DFT results

| formula | case | method | remark | smallest bond length between Br of the adsorbate and Si of the surface [Å] | d_max(W-Br) within the adsorbate [Å] |
|---|---|---|---|---|---|
| WBr5(ads) on Si-terminated t-WSi2(112) (Br precoverage = 5.6 nm⁻²) | 1.24 nm² surface supercell | rev-vdW-DF2 | the surface itself rearranges; the layer rearranges into a higher form than its reference, and a lower one may exist; the layer has a lower arrangement that the search missed | 2.47 | 2.67 |